Computed values

1. 4H-SiC, Ga-for-C substitution (Ga_C), 4H polytype, hexagonal (h) C site, charge +1, 2 unpaired electrons, no free-carrier scattering, averaged over directions: r²SCAN + T-matrix and Boltzmann transport (remark: this method missed its lab check on dopants that give free carriers; the defect's scattering is probably a little low; leaves out scattering by the defect's spin or reorientation) lattice thermal conductivity κL (300 K, 1e17 defects/cm³) 423 W/(m K), lattice thermal conductivity κL (300 K, 1e18 defects/cm³) 388 W/(m K), lattice thermal conductivity (LTC) with 1 × 10^19 defects/cm^3 at T = 300 K 279 W/(m K), lattice heat conductivity for 1 × 10²⁰ defects per cubic centimetre at 300 K 136 W/(m K)